Compound; Theory; Distance between the Mo and H atoms of the reacting bond in the first reactant [Å]; Mayer's bond order for the reacting molybdenum-hydrogen bond in the first-listed reactant; q_Hirshfeld(Mo) in the first reactant [e]
gas-phase abstraction MoHCp(CO)3 + Cl → MoCp(CO)3 + HCl; ωB97X-D3(BJ); 1.70; 0.72; 0.30